First-principles data

compound  symmetry  case  method  remark  thermoelectric power at 900 K and a carrier density of 1e+18 cm⁻³ [μV/K]  thermoelectric power at 900 K and a carrier density of 1e+19 cm⁻³ [μV/K]  thermoelectric power at 900 K and a carrier density of 1e+20 cm⁻³ [μV/K]  thermoelectric power at 900 K and a carrier density of 1e+21 cm⁻³ [μV/K]
thallium praseodymium telluride (TlPrTe2)  R-3m, rhombohedral  conduction electrons  r2SCAN+SOC  The undoped crystal's own electrons and holes change the coefficient by 10 μV/K or more up to 10¹⁸ per cm³ at 600 K and up to 10¹⁹ at 900 K, and the second set's often at heavier doping and lower temperature too. Those values hang on the gap, and on giving electrons and holes the same relaxation time. r2SCAN usually makes a gap too narrow. In the DFT code and without spin-orbit coupling, HSE06 gives these bands a gap of 0.95 eV  -75  -487  -325  -137
BaMo2O4(PO4)2  P21/c  holes  r2SCAN+SOC  The holes are so heavy that they may hop rather than move in bands, which the calculation assumes  843  644  446  246
TaCu3Se2S2  Cmm2, orthorhombic  conduction electrons  HSE06+SOC  -  -747  -548  -350  -154
calcium aluminum nitride (Ca3AlN3)  P21/c, monoclinic  conduction electrons  r2SCAN+SOC  -  -724  -527  -336  -167